Computed values

(100) monoclinic Ni₅Sb₂ surface (C2/m), outermost layer half a plane of Ni, subsurface NiSb, NiSb, 2 Ni and 2 Ni by r²SCAN → direction-averaged surface stress (tensile positive) 2.1 N/m
diamond cubic Si, As at a substitutional site neighboring Sn at a substitutional site (AsSi–SnSi) by HSE (remark: shallow levels aren't counted) → charge state stable across the entire band gap 1 e
monoclinic BaV₄O₉ (P2/c) by r2SCAN+U → formation energy per atom -2.7 eV atom⁻¹
(101) scheelite-type CaSeO₄ surface, outermost layer Ca, subsurface O, from the bulk band edges by HSE → ionization potential 7.7 eV